Calculated properties

formula; symmetry; system; theory; remark; result
monoclinic HfO2; P2_1/c; W_i, charge 0, atom: O with 3 Hf at 2.13 to 2.17 Å and 1 W at 2.17 Å, 2.2 Å from the defect; HSE06 ΔSCF on r2SCAN geometries; "such values missed their lab check; the ground state's spin is unsure"; "O 1s binding energy shift with respect to the corresponding site in the pristine bulk 0.50 eV; O 1s core-level shift with respect to the site-averaged pristine bulk value 0.24 eV"
SiO2 on a 4H-SiC(1-100) substrate; -; "O atom (bonded to 2 Si at 1.64 to 1.75 Å with an angle of 106°; 3.0 Å from the defect's centre; 2.1 Å into the amorphous SiO2 from the interface) at interstitial H (charge -1; 1.2 Å into the amorphous SiO2 from the interface) in a stack"; HSE06 ΔSCF; "atoms' shifts narrowly missed their lab check; one small model of the interface; its carriers may lie in a trap of the stack's own; atoms move off their sites; the H stays a proton, with its electrons on the stack's own atoms"; ΔE_B(O 1s) referenced to the average line position inside the a-SiO2 layer without the defect -2.46 eV